DFT results

MgGe2HgTe4 in P2/m by DFT (PBEsol) => frequency of the lowest Γ-point optical mode (negative values denote imaginary frequencies) 32.50 1/cm
Mg2TaN3 in C2/c by DFT (PBEsol) => frequency of the lowest Γ-point optical mode (negative values denote imaginary frequencies) 118.8 1/cm, average ε<sub>∞</sub> 6.206, average κ<sub>L</sub> at 300 K 20.93 W/(m K), mean κ<sub>lat</sub> of the monoisotopic crystal at T = 300 K 21.10 W/(m K), directionally averaged long-wavelength refractive index 2.491
ordered TaSi<sub>1.5</sub>Ge<sub>2.5</sub> in No. 160 by PET-OMat-S (machine-learned potential) => frequency of the lowest Γ-point optical mode (negative values denote imaginary frequencies) -26.82 1/cm
rock-salt InN in Fm-3m, -0.8% biaxial strain in the (110) plane by PET-OMAD-S (machine-learned potential) => frequency of the lowest Γ-point optical mode (negative values denote imaginary frequencies) 293.9 1/cm
wurtzite InP, under uniaxial strain of +0.75% in the [1-100] direction by r2SCAN meta-GGA => frequency of the lowest Γ-point optical mode (negative values denote imaginary frequencies) 54.18 1/cm, average κ<sub>L</sub> at 300 K 71.01 W/(m K), in-plane (⊥ c) lattice thermal conductivity at 300 K 71.98 W/(m K), c-axis component of the lattice thermal conductivity tensor at 300 K 69.09 W/(m K), mean κ<sub>lat</sub> of the monoisotopic crystal at T = 300 K 71.62 W/(m K); vs experimental value: InP (F-43m): thermal conductivity = 0.68 W/(cm K) (300 K, n-type); unstrained InP (phase not stated): thermal conductivity = 0.68 W/(cm K) (substrate, typical value); unstrained InP (zincblende, F-43m): thermal conductivity = 70 W/(m K) (298 K)
CaBeZn<sub>2</sub>S<sub>4</sub> (calcium beryllium zinc sulfide) in No. 156 by HSE06 hybrid DFT => frequency of the lowest Γ-point optical mode (negative values denote imaginary frequencies) 20.31 1/cm
ordered Cd<sub>2</sub>Sn<sub>0.5</sub>Ge<sub>0.5</sub>O<sub>4</sub> in No. 12 by r2SCAN+D3(BJ) => frequency of the lowest Γ-point optical mode (negative values denote imaginary frequencies) 62.81 1/cm
YRu<sub>2</sub>Ge<sub>2</sub> (yttrium ruthenium germanide) in No. 139, lattice fixed to that of CaRu<sub>2</sub>Ge<sub>2</sub> by HSE06 hybrid DFT => frequency of the lowest Γ-point optical mode (negative values denote imaginary frequencies) 105.0 1/cm
Sc-Cu-Al compound Sc<sub>2</sub>CuAl in No. 123 by r2SCAN meta-GGA (remark: doubtful) => frequency of the lowest Γ-point optical mode (negative values denote imaginary frequencies) 128.5 1/cm
B11 TiAu in No. 129, uniaxial strain ∥ [001]: +2.4%, transverse dimensions constant by HSE06 hybrid DFT => frequency of the lowest Γ-point optical mode (negative values denote imaginary frequencies) 98.39 1/cm
Cs<sub>2</sub>NaCdF<sub>6</sub> (cesium sodium cadmium fluoride) in No. 225 by HSE06 hybrid DFT => frequency of the lowest Γ-point optical mode (negative values denote imaginary frequencies) -110.0 1/cm
VMoSiGe in No. 25 by DFT (PBEsol) => frequency of the lowest Γ-point optical mode (negative values denote imaginary frequencies) 76.13 1/cm, electron-phonon mass enhancement parameter λ 0.352, electron MFP at 300 K 5.101 nm
KAgF6 in R-3m, at 6 GPa by DFT (PBEsol) => frequency of the lowest Γ-point optical mode (negative values denote imaginary frequencies) -81.51 1/cm
Ti<sub>4</sub>NbMo<sub>3</sub>C<sub>4</sub> (titanium niobium molybdenum carbide) in No. 160 by PET-MAD-S 1.6 (machine-learned potential) => frequency of the lowest Γ-point optical mode (negative values denote imaginary frequencies) 167.2 1/cm
RuPSe in No. 14, under an applied pressure of 12 GPa by optPBE-vdW => frequency of the lowest Γ-point optical mode (negative values denote imaginary frequencies) 134.6 1/cm
In<sub>4</sub>AlN<sub>2</sub>As<sub>3</sub> in No. 160, lattice fixed to that of Ga<sub>4</sub>AlN<sub>2</sub>As<sub>3</sub> by r2SCAN meta-GGA => frequency of the lowest Γ-point optical mode (negative values denote imaginary frequencies) -45.77 1/cm